Simulation summary

We ran a photodiode's simulation (drift-diffusion, with HSE06's gap and AMSET on r2SCAN's bands) on monoclinic O4 Sn3 (space group P2₁/c) and found that its bandwidth-efficiency product (BEP) is 0.00 GHz and its quantum efficiency under 580 nm illumination is 0.00 %. We ran a photodiode's simulation (drift-diffusion, with HSE06's gap and carriers and r2SCAN's spectrum) on rock-salt YN (space group Fm-3m) and found that its bandwidth-efficiency product (BEP) is 0.00 GHz and its quantum efficiency under 850 nm illumination is 0.00 %. When rhombohedral Al1 Ge1 Se1 (space group R3̄m) is calculated with a photodiode's simulation (drift-diffusion, with HSE06's gap and carriers and r2SCAN+rVV10's spectrum), the bandwidth-efficiency product (BEP) is 0.00 GHz and the quantum efficiency under 940 nm illumination is 0.00 %. We ran a photodiode's simulation (drift-diffusion, with HSE06's gap and AMSET on r2SCAN's bands) on tetragonal YOF and found that its bandwidth-efficiency product (BEP) is 0.00 GHz and its quantum efficiency under 193 nm illumination is 0.00 %. We ran a photodiode's simulation (drift-diffusion, with HSE06's gap and AMSET on r2SCAN's bands) on rhombohedral Ge1 O3 Sn1 (space group R3̄) and found that its bandwidth-efficiency product (BEP) is 0.00 GHz and its quantum efficiency under 355 nm illumination is 0.00 %.